DFT results

crystal & case & functional & remark & result \\
\hline
iodine-passivated Ge(100)-2×1 surface with one iodine atom on each dimer atom & etch step (*Ge)2(*GeI)GeI + HI(g) → (*Ge)2GeI2 + *GeHI (HI breaking the Ge-Ge dimer bond), computational cell spanning 1.28 nm² in the surface plane & rev-vdW-DF2//r2SCAN+rVV10 & r2SCAN+rVV10 missed its lab check on barriers & activation energy from the adsorbed state 1.95 eV; relative TS energy (separated reactants = 0) 1.72 eV; activation energy of the reverse reaction 0.87 eV; overall forward barrier (maximum energy rise between any two states in reaction order) 1.95 eV \\
β-Si$_{3}$N$_{4}$(10$\bar{1}$0) surface with 4.5 NH$_{2}$ groups and 4.5 NH groups per nm² & etch step (*N)3Si(OH) + H2O(g) → (*N)2Si(OH)2 + *NH (H2O breaking the Si-N back bond, with a neighbouring group of the surface as the proton's relay), computational cell spanning 1.32 nm² in the surface plane & rev-vdW-DF2//r2SCAN+rVV10 & r2SCAN+rVV10 missed its lab check on barriers & activation energy from the adsorbed state 2.59 eV; relative TS energy (separated reactants = 0) 2.00 eV; activation energy of the reverse reaction 2.23 eV \\
α-quartz SiO$_{2}$(0001) with a bare, siloxane-reconstructed surface & etch step (*O)3SiF + H2O(g) → (*O)2SiF(OH) + *OH (H2O breaking the Si-O back bond; once the site has reacted with 1 HF), computational cell spanning 1.44 nm² in the surface plane & RPBE//r2SCAN+rVV10 & r2SCAN+rVV10 missed its lab check on barriers & activation energy from the adsorbed state 1.34 eV; relative TS energy (separated reactants = 0) 1.38 eV; activation energy of the reverse reaction 0.96 eV; overall forward barrier (maximum energy rise between any two states in reaction order) 1.38 eV \\
bare Si(111)-(2×2) with adatoms and rest atoms & etch step CHF3(g) → CF2 (on 2 Si) + F (on 1 Si) + H (on 1 Si), with the surface's Si-Si parted (CHF3 breaking its C-F bond), simulation cell with a 1.54 nm² cross-section parallel to the surface & r2SCAN+rVV10 & not checked against measurements & activation energy from the adsorbed state 0.94 eV; transition-state energy vs. reactants at infinite separation 0.66 eV; E$_{a}$,rev 3.55 eV; largest cumulative energy rise between any state and a later one on the reaction pathway 0.94 eV \\